DFT results

Compound & Space group & Case & Method & Remark & Work function [eV] \\
\hline
RuCoSi2 & - & (001) film, about 9 Å thick, with Ni for the outermost Ru & PBE & - & 4.6 \\
Mo3CrN4 & P-3m1 & (10-10) face, film thickness 9.8 Å & r²SCAN & doubtful & 4.8 \\
hexagonal diamond tin & P63/mmc & (0001) face, 11.3-Å-thick slab passivated with hydrogen & PBEsol & - & 4.5 \\
Pd & - & (311) film, about 10 Å thick, with Fe for the outermost Pd & LDA & - & 4.6 \\